Simulation summary

According to DFT-r2SCAN, Sb replacing Te (site 1 of 3) in ordered Mg0.2Zn0.8Te [No. 119] (sublattice concentration 1/25) has a length of lattice vector a of 4.357 Å, a lattice constant c of 31.11 Å, a ⟨d⟩ from the doped site to its 4 NNs of 2.582 Å and a change in average atomic volume of -0.105 %.
At the DFT-PBEsol level, La2PdSn4 [No. 6] shows a length of lattice vector a of 4.531 Å, a lattice constant b of 4.515 Å, a calculated density of 7.762 g/cm3, a mean NN distance of 2.867 Å and a mean Pd–neighbor distance (5 nearest neighbors) of 2.639 Å.
According to DFT-r2SCAN, In replacing Ge in SrCu2GeSe4 [No. 40] (25% In-doped) has a length of lattice vector a of 10.75 Å, a lattice constant b of 10.89 Å, a lattice constant c of 6.625 Å, a ⟨d⟩ from the doped site to its 4 NNs of 2.570 Å and a change in average atomic volume of 1.455 %.
At the DFT-r2SCAN level, TaMoCo5Al [No. 38] shows a length of lattice vector a of 4.133 Å, a lattice constant b of 5.289 Å and a lattice constant c of 8.733 Å.
At the DFT-r2SCAN level, Mg4RhAu2Ag [No. 166] shows a length of lattice vector a of 4.543 Å, a lattice constant c of 22.49 Å, a calculated density of 8.698 g/cm3, a mean NN distance of 2.737 Å and a closest atom–atom distance of 2.725 Å.
At the DFT-HSE06 level, Te replacing S in GaPSSe3 [No. 1] (sublattice concentration 1/6) shows a length of lattice vector a of 5.866 Å, a lattice constant b of 5.930 Å, a lattice constant c of 6.187 Å, a ⟨d⟩ from the doped site to its 2 NNs of 2.516 Å and a change in average atomic volume of 1.897 %.
At the DFT-r2SCAN level, Ag2CdPbTe4 [No. 42] shows a length of lattice vector a of 9.249 Å, a lattice constant b of 9.241 Å, a lattice constant c of 13.02 Å, a calculated density of 6.242 g/cm3, a mean NN distance of 2.799 Å and a mean Pb–neighbor distance (4 nearest neighbors) of 2.917 Å.
According to DFT-r2SCAN, Hf replacing Al in zinc-blende aluminium antimonide (sublattice concentration 1/27) has a length of lattice vector a of 6.194 Å, a ⟨d⟩ from the doped site to its 4 NNs of 2.788 Å and a change in average atomic volume of 0.809 %.
At the DFT-r2SCAN level, Bi replacing Co in TiCoSi [No. 189] (sublattice concentration 1/9) shows a length of lattice vector a of 6.032 Å, a lattice constant c of 3.752 Å, a ⟨d⟩ from the doped site to its 12 NNs of 2.790 Å and a change in average atomic volume of 5.015 %.
According to DFT-r2SCAN, Ba2MoO4 [No. 139] has a length of lattice vector a of 3.989 Å and a lattice constant c of 13.63 Å.
At the DFT-r2SCAN level, Cd substituting for Ga in NbPt9Ga2 [P4/mmm] (1 in 4) shows a length of lattice vector a of 3.959 Å, a lattice constant c of 11.78 Å, a ⟨d⟩ from the doped site to its 12 NNs of 2.825 Å and a change in average atomic volume of 1.124 %.
According to DFT-HSE06, Br replacing Cl (site 2 of 2) in LiAgPb2Cl6 [No. 146] (sublattice concentration 1/18) has a length of lattice vector a of 7.137 Å, a lattice constant c of 18.74 Å, a ⟨d⟩ from the doped site to its 4 NNs of 2.948 Å and a change in average atomic volume of 1.095 %.